Simulation summary

Q: What does r²SCAN, of the electrons alone, at long wavelengths give for Nd4Ti3O12 in R-3?
A: The optical index n is 2.334 and the optical anisotropy Δn is 0.162.